First-principles data

At the rVV10 level, PtH2Br2 [Cmmm, no. 65] shows a lowest optical phonon at the zone centre (negative if imaginary) of 87.51 cm⁻¹.
According to HSE06 hybrid DFT, Ta3PtN [Pm-3m, no. 221] has a lowest optical phonon at the zone centre (negative if imaginary) of 78.41 cm⁻¹.